[r²SCAN] tetragonal VMoNi₂ intermetallic in P4/mmm, no. 123: ΔH_f = -0.09 eV atom⁻¹
[r2SCAN+rVV10] monoclinic BiGeLa₄Se₂ in P2/m, no. 10: ΔH_f = -1.73 eV atom⁻¹
[r²SCAN] Ce2TaS6 in P21/c: ΔH_f = -1.78 eV atom⁻¹
[r²SCAN] tetragonal CaTiPt₂Zn intermetallic in I-4m2, no. 119: ΔH_f = -0.84 eV atom⁻¹
[r2SCAN+U] monoclinic cobalt indium oxide Co₄InO₈ in C2/m, no. 12: ΔH_f = -1.20 eV atom⁻¹
[r2SCAN+U+rVV10] CuSO4·3H2O in Cc: ΔH_f = -1.20 eV atom⁻¹; vs experiment: formation enthalpy -1.161 eV/atom (298 K)
[r2SCAN+rVV10] TlCeTeS in R3m: ΔH_f = -1.45 eV atom⁻¹
[r²SCAN] Fr3WH7 in Fmm2: ΔH_f = -0.15 eV atom⁻¹
[r2SCAN+U+rVV10] KSrCuBr5 in C2/c: ΔH_f = -1.48 eV atom⁻¹
[r2SCAN+rVV10] Ba3O2Br in P21/m: ΔH_f = -2.51 eV atom⁻¹
[r²SCAN] YCo2B6 in Immm: ΔH_f = -0.45 eV atom⁻¹
[r²SCAN] tetragonal HfTiInAl intermetallic in P4mm, no. 99: ΔH_f = -0.34 eV atom⁻¹
[r2SCAN+rVV10] orthorhombic cesium protactinium sulfide Cs₃Pa₂S₇ in Cmmm, no. 65: ΔH_f = -1.68 eV atom⁻¹
[r²SCAN] Na4ZnU3N8 in R-3m: ΔH_f = -0.96 eV atom⁻¹
[r²SCAN] triclinic Au₅Sn intermetallic in P-1, no. 2: ΔH_f = 0.01 eV atom⁻¹; vs experiment: Au5Sn (ζ′, hcp, R32): formation enthalpy -34.8 kJ/mol
[r²SCAN] trigonal CPTiV in P-3m1, no. 164: ΔH_f = -0.97 eV atom⁻¹
[r2SCAN+rVV10] orthorhombic BiCa₄NTe in Cmcm, no. 63: ΔH_f = -1.42 eV atom⁻¹
[r²SCAN] FeCoIr6 in P4/mmm: ΔH_f = -0.03 eV atom⁻¹
[r²SCAN] hexagonal Sc₆NiBi₂ intermetallic in P-62m, no. 189: ΔH_f = -0.55 eV atom⁻¹
[r2SCAN+rVV10] triclinic C₁₃H₁₄FeO₅ in P-1, no. 2: ΔH_f = -0.32 eV atom⁻¹
[r²SCAN] tetragonal zirconium nickel germanide ZrNiGe₂ in P4/nmm, no. 129: ΔH_f = -0.59 eV atom⁻¹
[r²SCAN] cubic cesium protactinium oxide CsPaO₃ in Pm-3m, no. 221: ΔH_f = -3.30 eV atom⁻¹
[r2SCAN+rVV10] monoclinic C₁₅H₉F₃O₂ in P2₁, no. 4: ΔH_f = -0.32 eV atom⁻¹
[r2SCAN+U] monoclinic lithium calcium titanium fluoride LiCaTiF₆ in Cc, no. 9: ΔH_f = -3.76 eV atom⁻¹